First-principles data

crystal & system & theory & remark & core-level C 1s binding energy (from the vacuum level of the adsorbate-free surface, calibrated to one measured line) [eV] \\
\hline
surface-fluorinated monoclinic HfO$_{2}$(001) bearing 7.6 bridging fluorine atoms per square nanometer & C atom (bonded to 3 H and C; C-C 1.54 Å) of intact adsorbed ZnEt2, surface concentration Γ = 0.95 nm⁻² & r2SCAN ΔSCF on r2SCAN+rVV10 geometries & its lab check passed, but had no case like this; one of several forms of this termination; the surface is metastable, as it has a lower form & 289.90 \\
dehydrated amorphous SiO$_{2}$ with strained, exposed Si sites and 1.4 free OH/nm² & C atom (bonded to 3 H and C; 3.6 Å above the adsorbate-free surface's top heavy atom) of intact adsorbed AlEt3, surface concentration Γ = 0.69 nm⁻² & PBEsol ΔSCF on r2SCAN+rVV10 geometries & its lab check passed, but had no case like this; one small patch, and a learned potential made the glass; the surface is metastable, as it has a lower form; at best metastable, as a reacted form is lower & 289.53 \\